Within PET-OMat-S (machine-learned potential), ordered Sn0.2Ge0.2Si0.6 (Imm2) is found to have a G_Hill of 44.14 GPa, a Hill-averaged Young's modulus of 108.4 GPa, a Poisson's ratio (Hill) of 0.228, an empirically predicted hardness HV of 6.665 GPa, a vL (polycrystal) of 5.707 km/s and a vt (polycrystal) of 3.387 km/s.